zinc-blende GaP (space group F-43m), O on P's site next to Si on Ga's site, charge -1, spin 1/2, about C1 symmetry, nucleus: P with 4 Ga at 2.35 to 2.57 Å, 2.57 Å from the atom with the most spin
functional: r2SCAN on HSE06 geometries
remark: this charge is never the stable one; the isotropic part lacks core polarization
isotropic ³¹P hyperfine coupling a: 240 MHz
axial ³¹P hyperfine coupling b (A∥ = a + 2b): 6.39 MHz

zinc-blende indium phosphide (space group F-43m, no. 216), H(i)-N(P) pair, charge 0, spin 1/2, about C3v symmetry, nucleus: P with 4 In at 2.55 to 2.56 Å, 6.34 Å from the atom with the most spin, mean of 3 alike
functional: PBEsol on HSE06 geometries
remark: the isotropic part lacks core polarization; in a test radical the isotropic part was over 25% off the all-electron value
isotropic ³¹P hyperfine coupling a: 58.2 MHz
axial ³¹P hyperfine coupling b (A∥ = a + 2b): 5.23 MHz